galena (lead monosulfide) (Fm-3m), Cl_i by HSE06 (remark: a lower state may be missing; this method missed its lab check) -> lowest stable charge state q -1 e
3R-moly disulfide, I_S, site 3a, first coordination shell 3 × Mo, average site–Mo distance 2.40 Å by r2SCAN+rVV10 with HSE06 band edges (remark: a charge may not be stable; this method missed its lab check) -> lowest stable charge state q -1 e
cubic MgZn7Se8 (F-43m), Pt_i, alloy with an ordered atomic arrangement by HSE06 (remark: a lower state may be missing; this method missed its lab check) -> lowest stable charge state q 0.00 e
cubic Ga7AlAs8 (F-43m), Nb_Ga, ordered-alloy cell, site 4a, As coordination number 4, mean interatomic distance to these As atoms 2.46 Å by r2SCAN with HSE06 band edges -> lowest stable charge state q 0.00 e
rhombohedral perovskite lanthanum aluminium oxide, W_Al by HSE06 (remark: a charge may not be stable) -> lowest stable charge state q -1 e
HfZrO4 (P-1), Pt on Zr's site, an ordered alloy by DD-RSH-CAM -> lowest stable charge state q -4 e
alpha-quartz GeO2 (P3121), Gd on Ge's site by HSE06 (remark: not checked against measurements) -> lowest stable charge state q -1 e
clausthalite (lead monoselenide), Ru_Pb by r2SCAN+rVV10 with HSE06 band edges (remark: this method missed its lab check) -> lowest stable charge state q 0.00 e
cubic calcium difluoride, Re_Ca by r2SCAN with HSE06 band edges (remark: a further charge may be stable) -> lowest stable charge state q -4 e
triclinic Ge4Se3S (P-1), Pt_Ge, ordered alloy, host site 2i (neighbors: 1 × S, 2 × Se, ⟨d⟩ = 2.53 Å) by HSE06 (remark: a further charge may be stable) -> lowest stable charge state q -2 e
cubic Zn4SeS3 (P-43m), Na_Zn, alloy with an ordered atomic arrangement by DD-RSH-CAM (remark: a lower state may be missing; a further charge may be stable; this method missed its lab check) -> lowest stable charge state q -1 e
luzonite Ga3AlAs4 (P-43m), Cr on Al's site, an ordered alloy by DD-RSH-CAM (remark: this method missed its lab check) -> lowest stable charge state q -1 e
monoclinic Al7BN8 (Cm), K_B, alloy with an ordered atomic arrangement by HSE06 (remark: a further charge may be stable) -> lowest stable charge state q -2 e
tetragonal barium metatitanate (P4mm), Cd_Ba by HSE06 (remark: the perfect host is probably unstable at 0 K) -> lowest stable charge state q 0.00 e
cubic MgZn3Se4 (P-43m), Ar_i, alloy with an ordered atomic arrangement by r2SCAN with HSE06 band edges (remark: the carriers may be the host's own; a lower state may be missing; a further charge may be stable) -> lowest stable charge state q 0.00 e